LaGeNbSe5 (P1); r2SCAN+rVV10; largest site-resolved magnetic moment 0.32 Bohr magnetons; magnetization 0.00 T; spin polarization ratio at the Fermi energy (absolute value) 0.00 %; ferromagnetic stabilization energy relative to the lowest competing magnetic order -11 meV per magnetic atom
W3B (R-3c); r2SCAN meta-GGA; mean atomic volume 13.8 A^3/atom
KFeB3As (I4/mmm); r2SCAN meta-GGA; largest site-resolved magnetic moment 3.04 Bohr magnetons; magnetization 0.00 T; spin polarization ratio at the Fermi energy (absolute value) 0.00 %; ferromagnetic stabilization energy relative to the lowest competing magnetic order -241 meV per magnetic atom
InSbSe (010) surface (Pm); r2SCAN+rVV10 (remark: perhaps lowered by a distortion); E_surf 0.70 J/m^2